Compound & Case & Functional & Remark & Result \\
\hline
monoclinic (P21/c) HfO2 with Al on 12.5% of the cation sites and compensating vacancies on 3.12% of the O sites, with the dopants filling adjacent cation planes in turn, normal to the polar phase's a axis & stress-free, Hf28Al4O62 cell & PBEsol & not checked against measurements & calculated bandgap (counting any defect levels) 3.93 eV \\
AlN:Be (layered hexagonal, planarity enforced, Be = 12.5% of cations, compensating V_N = 4.17% of N sites) & stress-free, one quasi-random Al42Be6N46 cell & r2SCAN & the same calculation in HSE06 missed its lab check & calculated bandgap (counting any defect levels) 1.61 eV \\
ZrO$_{2}$:Sn (18.8 cat%) in the monoclinic P21/c phase & stress-free, one quasi-random Zr26Sn6O64 cell & r2SCAN & not checked against measurements & calculated bandgap (counting any defect levels) 3.99 eV \\
polar orthorhombic (Pca21) ZrO2 with Gd on 6.25% of the cation sites and Ta on 6.25% of the cation sites & stress-free, one quasi-random Zr28Gd2Ta2O64 cell, uniform polarization reversal through the tetragonal structure & HSE06 on r²SCAN+rVV10 geometries & 4f levels left out & calculated bandgap (at the transition state) 5.43 eV \\
layered hexagonal Ga$_{0.75}$Sc$_{0.25}$N alloyed with Y (2.08% of the cation sublattice), flat layers imposed & stress-free, one quasi-random Ga35Sc12YN48 cell & HSE06 on r²SCAN+rVV10 geometries & this method missed its lab check & calculated bandgap (counting any defect levels) 2.71 eV \\
a (001) superlattice of rock-salt MgO and BeO & 1 and 1 cation planes in turn, stress-free, space group P21 & LDA & not checked against measurements; the rock-salt cell is probably only metastable & calculated bandgap 4.96 eV \\
tetragonal (P42/nmc) Hf0.5Zr0.5O2 with uncompensated vacancies on 6.25% of the O sites & stress-free, one quasi-random Hf16Zr16O60 cell & HSE06 & not checked against measurements & calculated bandgap (counting any defect levels) 1.50 eV \\
8-formula-unit CaTiO$_{3}$ perovskite supercell with 1 La substituted for Ca and 1 N for O & lowest arrangement found, stress-free, space group P1 & HSE06 on r²SCAN+rVV10 geometries & not checked against measurements & calculated bandgap 3.17 eV \\
polar Pca2₁ phase of HfO$_{2}$ with 12.5 cat.% Al and compensating vacancies on 3.12% of O sites & stress-free, one quasi-random Hf28Al4O62 cell, uniform polarization reversal with oxygen crossing the cation planes, through Pbcm & HSE06 on r²SCAN+rVV10 geometries & a more distorted form of the stress-free polar phase is lower & calculated bandgap (at the transition state) 4.93 eV \\
tetragonal (P42/nmc) ZrO2 with Cr on 6.25% of the cation sites and compensating vacancies on 1.56% of the O sites & stress-free, one quasi-random Zr30Cr2O63 cell & HSE06 on r²SCAN+rVV10 geometries & not checked against measurements & calculated bandgap (counting any defect levels) 3.80 eV \\
Sc-substituted Pbca Hf$_{0.5}$Zr$_{0.5}$O$_{2}$ (antipolar orthorhombic), Sc/(all cations) = 6.25%, compensating O vacancy site fraction = 1.56% & clamped to the polar phase's (001) plane at +2% biaxial strain, in its own lowest orientation, one quasi-random Hf15Zr15Sc2O63 cell & HSE06 on r²SCAN+rVV10 geometries & not checked against measurements & calculated bandgap (counting any defect levels) 5.16 eV \\
ZrO$_{2}$, tetragonal, S.G. P42/nmc, 6.25% of cation sites occupied by Ge & clamped to the polar phase's (001) plane at +1% biaxial strain, in its own lowest orientation, one quasi-random Zr30Ge2O64 cell & LDA & not checked against measurements; the tetragonal cell is distorted, and is tetragonal only on average & calculated bandgap (counting any defect levels) 4.19 eV \\